Simulation summary

D019 MoRh3 (P63/mmc), neutral Rh vacancy, Rh-rich by r2SCAN meta-GGA → unrelaxed defect formation energy 2.53 eV, change in net magnetic moment 0.0 μB
ordered Hf0.5Zr0.5O2 (Pc, #7), vacancy–Ga complex (V_O–Ga_Hf), long-range-ordered alloy by HSE06 hybrid DFT (remark: the host may rearrange around Ga_Hf(+1)) → complex binding energy for Fermi level at the host's own trapped hole's level (energy cost of separating the pair) 0.58 eV
W2MoSe6 (P-6m2, #187), self-trapped hole polaron by r2SCAN+rVV10 (remark: no self-trapped carrier was found) → E_ST 0.00 eV
wurtzite AlN, vacancy–S complex (V_N–S_N) by HSE06 hybrid DFT (remark: S_N–v_N(+4) may not be converged) → complex binding energy for (S_N–V_N)^+4 from S_N^+1 + V_N^+3 (energy cost of separating the pair) -1.25 eV
TeOF2 (P21, #4), neutral F vacancy (V_F), 2a site (0.28, 0.38, 0.58), F-rich conditions by r2SCAN meta-GGA → defect formation energy 3.97 eV
MoN (P63/mmc), dilute Cu solute by r2SCAN meta-GGA (remark: it replaces Mo; with a chemical potential of 0.0 eV for the replaced atom) → solution energy E_sol (elemental solute reference) 1.07 eV
Sn0.881Ge0.119O2 (P42/mnm, #136), chemically disordered alloy by r2SCAN meta-GGA → mean nearest-neighbour Sn–O distance 2.06 Å, mean nearest-neighbour Ge–O distance 1.93 Å
Bi12GeO20 (I23), (110) surface, ending in half a plane of Bi over 3 O, from the bulk band edges by r2SCAN meta-GGA → conduction band minimum below the vacuum level 2.76 eV
SrAl2Sb2O7 (R32, #155), antisite Sb on the Al sublattice (Sb_Al), in the growth limit that most favours this defect by r2SCAN with HSE06 band edges (remark: further charges may be stable) → formation energy (E_F = E_g/2) 1.20 eV
C14 YOs2, (0001) surface plane, terminated by half a plane of Os, with Y beneath by r2SCAN meta-GGA → surface energy σ 2.17 J/m²
stannite-type Cu2FeGeSe4, (101) surface plane, terminated by half a plane of Ge, with Se beneath by r2SCAN meta-GGA → outward relaxation of surface Ge atoms relative to the slab center -0.86 Å
SnSb2Se5 (P1, #1) by HSE06 hybrid DFT → calculated E_g (monolayer) 2.31 eV